DFT results

PBEsol ΔSCF on r2SCAN+rVV10 geometries gives a surface Hf atom (bonded to 6 O, and to N of the adsorbate; 1.4 Å below the adsorbate-free surface's top heavy atom; one of 2 alike) beside reacted W(NtBu)2(NMe2)2 (turned into C12H31N4OW (with OH from the slab, on Hf and O)) on surface-hydroxylated m-HfO2(-111) (2.3 OH_t and 2.3 OH_br per nm²) (surface coverage 0.57 nm⁻²) (remark: its lab check passed, but had no case like this; its calibration, in a metal, may not carry over; other products may be lower; less sure for a transition metal in a compound) a Hf 4f7/2 core ionization energy (relative to the vacuum level of the surface with no adsorbate, calibrated using one experimental peak) of 21.02 eV.